Computed values

Calculations on the (20-21) surface of NaCo2Al9 (P6/mmm) (no spin) with r2SCAN meta-GGA yield a surface energy of 1.3 J/m².
Calculations on Ba2 In1(001) (Pnma) with r2SCAN meta-GGA yield a surface energy of 0.4 J/m².
With r2SCAN+rVV10, we obtain for the (151) surface of NaTlBi4 (Cmcm) (remark: perhaps lowered by a distortion) a surface energy of 0.4 J/m².
Calculations on the (31-1) surface of Sr17Cu18AuP18 (C2) with r2SCAN meta-GGA yield a surface energy of 1.0 J/m².